Calculated properties

With vdW-DF-cx, we obtain for the point defect Rh(Mg) in wolframite-type MgWO₄ (1 in every 4 substituted) (remark: doubtful: it includes the strain energy of another functional's geometry) a substitution energy of 6.0 eV.
With r²SCAN+D4, we obtain for a neutral S vacancy in MgHg4STe4 (space group Imm2) (50-atom cell, from the pure elements) a ΔE_f of 1.8 eV.
With EAM (force field), we obtain for a (101̄0) slab of Pd₄Cu₃Al₂ (space group P3̄m1) (film thickness 10.9 Å) a surface formation energy of 1.5 J/m2.
With DFT-HSE06, we obtain for the neutral point defect Va(Ga) (8-fold site) in Sr₂MgPt₄Ga₃ (space group P4̄m2) (calculated in a cell of 40 atoms) a density of electronic states g(E) within roughly 0.4 eV on either side of the Fermi level of 0.341 states/eV per atom.
Calculations on IrRh₂Pt₁₂ (space group I4/m) with rSCAN (remark: doubtful: it includes the strain energy of another functional's geometry) yield a ΔE_mix vs. I4/m RhPt₄ and I4/m IrPt₄ of -1.163 meV/atom.
With MS-PBEl, we obtain for Co₈Ga (space group I4/mmm) a density of electronic states g(E) within roughly 0.4 eV on either side of the Fermi level of 0.630 states/eV per atom, a spin polarization P close to the Fermi level of -45.66 % and a maximum site-projected spin moment of 1.670 Bohr magnetons.
With SCAN+rVV10, we obtain for Sn₄Hg₂S₃Te₃ (space group Pm) a threshold energy for strong absorption (10 per micrometer) of 1.178 eV, an optical reflectivity at a wavelength of 589 nm of 49.78 %, a n(589 nm) of 3.776, an extinction coefficient κ (λ = 589 nm) of 2.696, a n(193 nm) of 1.282 and an extinction coefficient κ (λ = 193 nm) of 1.775.
With DFT-PBEsol, we obtain for Mg₈TaNb₃O₁₈ (space group P3) a ΔE_mix vs. P3̄c1 Mg₄Ta₂O₉ and P3̄c1 Mg₄Nb₂O₉ of -0.152 meV/atom.
With PET-OMat-S (machine-learned potential), we obtain for a neutral Pt vacancy (site 4 of 4) in Ca2MgPt7P3 (space group I-4m2) (26-atom cell, from the pure elements) a ΔE_f of 1.5 eV.
With DFT-PBEsol, we obtain for CoNiCuAl2 (space group P3m1) (remark: without LO-TO splitting) a highest optical phonon frequency at Γ of 406 cm-1.
Calculations on TiSi7C8 (space group Cm) with DFT-HSE06 yield a lattice parameter along the a axis of 21.07 angstrom, a lattice parameter b of 3.097 angstrom and a unit-cell parameter c of 5.379 angstrom.
Calculations on K₂YBiS₄ (space group P2/m) with DFT-HSE06 yield a theoretical widest gap in the density of states around E_F of 2.814 eV and a theoretical highest occupied to lowest unoccupied eigenvalue gap of 2.814 eV.
Calculations on a (112̄0) slab of BaRhBiO₆ (space group P312) (film thickness 10.8 Å) with DFT-HSE06 yield a maximum site-projected spin moment of 0.614 Bohr magnetons and a theoretical minimum vertical band gap of 1.387 eV.
Calculations on the neutral point defect Mg(Si) in a sheet of MgSnSi₂O₆ (30-site supercell, all Δμ = 0 relative to the elemental phases) with SCAN+rVV10 (remark: doubtful: it includes the strain energy of another functional's geometry) yield a ΔE_f of 5.2 eV.
With r²SCAN+D3(BJ), we obtain for the point defect Ge(As) in BaMgAsH (space group P3m1) (1 in every 9 substituted) a cell spin magnetic moment of 1 Bohr magnetons and a maximum site-projected spin moment of 0.348 Bohr magnetons.
With DFT-HSE06, we obtain for the point defect Si(C) in Hf₃AlCN (space group P3̄m1) (1 in every 8 substituted) (remark: doubtful: the average over energy may be far from the value at the Fermi level itself, and can even change the other way) a density of electronic states g(E) within roughly 0.4 eV on either side of the Fermi level of 0.292 states/eV per atom.